First-principles data

* In4AsNSb2 (Pm): LAK (remark: doubtful: it includes the strain energy of another functional's geometry) In2AsSb–In2NSb mixing energy (Pmc21 endmembers as reference) 48.97 meV/atom